Calculated properties

* Na3Tl4AgCl8 in R-3m, no. 166: r2SCAN+rVV10 normalized first moment of the occupied Cl 3p projected density of states about the VBM -2.55 eV
* FeSn2F6 in P-1: r2SCAN+U+rVV10 ratio of bulk to shear moduli (K/G) 1.79, vl 3.21 km/s, transverse acoustic velocity 1.81 km/s, Debye velocity 2.02 km/s, TD 246 K, minimum lattice thermal conductivity κ_min 0.64 W m-1 K-1
* NaNdO2 in I41/amd: r²SCAN compression modulus 93 GPa
* AgNTe2 in Cmmm, no. 65: r2SCAN+rVV10 silver electric field gradient (Vzz) 12.1 ×10²¹ V/m², (Vxx − Vyy)/Vzz at the Ag site 0.10, nitrogen electric field gradient (Vzz) -11.4 ×10²¹ V/m², (Vxx − Vyy)/Vzz at the N site 0.01, N quadrupolar coupling constant CQ (absolute value) 5.65 MHz, position of the highest-frequency peak in the nitrogen NQR spectrum 4.25 MHz
* Rh7Pt3 in C2/m, no. 12: r²SCAN compression modulus 281 GPa
* Sc2RuZn3 in R-3m: r²SCAN compression modulus 120 GPa
* LaAuAl5 in P4/mmm, no. 123: r²SCAN dNN(Au–Al) 2.64 Å, shortest Al–Al distance 2.86 Å, dNN(La–Al) 3.08 Å
* La3Zn2 in I4/mmm, no. 139: r²SCAN spontaneous magnetization 0.042 T, spin polarization of the density of states at the Fermi level 17 %